DFT results

Crystal; Symmetry; System; Functional; Remark; Surface energy [J/m²]
Sr2CaMoO6; P21/c; (010) surface; DFT (r2SCAN); -; 1.1
orthorhombic Mg₂BiN(1 2 3) slab; Imma, #74; -; r²SCAN+rVV10; -; 0.9
tetragonal Ca₅Si₃(1 1 2) slab; I4/mcm, #140; -; DFT (r2SCAN); -; 0.8
monoclinic Cd₂Si₂Sb₃P(1 1 0) slab; C2, #5; -; DFT (r2SCAN); may be polar; 0.6
orthorhombic HfNb₂Mo(0 1 2) slab; Immm, #71; -; DFT (r2SCAN); -; 2.5
rhombohedral Hf₂Co₁₇(022̄1) slab; R3̄m, #166; -; DFT (r2SCAN); -; 2.5
tetragonal AgAlSnSe₄(1 0 0) slab; I4̄, #82; -; r²SCAN+rVV10; -; 0.7
tetragonal K₂HgSnS₄(1 1 0) slab; I4̄2m, #121; -; DFT (r2SCAN); -; 0.2
hexagonal Gd₃Ni₈Sn₄(0001) slab; P6₃mc, #186; -; DFT (r2SCAN); -; 1.4
hexagonal NaSrP(202̄1) slab; P6̄2m, #189; -; DFT (r2SCAN); -; 0.8
In2AlAsSe3; Cm; (310) surface; r²SCAN+rVV10; -; 0.6
orthorhombic Sc₆Ni₂Rh(1 0 1) slab; Immm, #71; no spin; DFT (r2SCAN); -; 1.4
orthorhombic LaPtSi₂(1 0 1) slab; Cmcm, #63; -; DFT (r2SCAN); -; 1.3
monoclinic Li₅TiAs₃(0 0 1) slab; P2₁/c, #14; another cut; DFT (r2SCAN); -; 0.7
monoclinic double perovskite Sr₂CrSbO₆(1 1 1) slab; C2/m, #12; -; r²SCAN+U; -; 1.5
tetragonal EuGa₄(1 0 0) slab; I4/mmm, #139; -; DFT (r2SCAN); -; 0.8
orthorhombic Mg₂ZnSe₂S(0 1 0) slab; Cmc2₁, #36; -; DFT (r2SCAN); -; 0.5
trigonal Sn₃Te₂S(101̄1) slab; P3̄m1, #164; -; r²SCAN+rVV10; perhaps lowered by a distortion; 0.3
trigonal Ti₆CN(112̄3) slab; P3̄1c, #163; -; DFT (r2SCAN); -; 2.3
cubic ZnBe₃Te₄(1 0 0) slab; P4̄3m, #215; -; DFT (r2SCAN); -; 0.6
cubic Ta₆AlSb(2 0 1) slab; Pm3̄, #200; -; DFT (PBEsol); -; 2.4
Sc4SiS2; Cmc21; (023) surface; DFT (r2SCAN); -; 1.1
stannite-type Ag₂ZnSnS₄(0 0 1) slab; -; -; DFT (r2SCAN); may be polar; 1.1
FeIrO4; I41md; (100) surface; DFT (r2SCAN); -; 1.2
orthorhombic MnNiAs(1 1 1) slab; Pnma, #62; -; DFT (r2SCAN); -; 1.1
rhombohedral Fe₆Ga(011̄8) slab; R3̄m, #166; -; DFT (r2SCAN); -; 2.4
ErCuIn; P-62m; (20-21) surface; DFT (r2SCAN); -; 1.3
RbCuO2; Cmcm; (100) surface; DFT (r2SCAN); -; 0.3
hexagonal MnPtAl(101̄2) slab; P6₃/mmc, #194; -; DFT (r2SCAN); -; 1.6
hexagonal Hf₆RuGa₂(101̄0) slab; P6̄2m, #189; -; DFT (r2SCAN); -; 1.9
monoclinic Na₂MnTiS₄(1 0 1̄) slab; P2/m, #10; -; DFT (r2SCAN); -; 0.3
monoclinic K₄P₂O₆·4H₂O(0 1 0) slab; Cc, #9; -; r²SCAN+rVV10; -; 0.4